## Sr3Tm2Si5 (space group P21/m)
r²SCAN results
formation energy per atom: -0.65 eV per atom

## LiV<sub>2</sub>F<sub>6</sub> (space group P321)
r2SCAN+U results
volume: 11.2 Å³/atom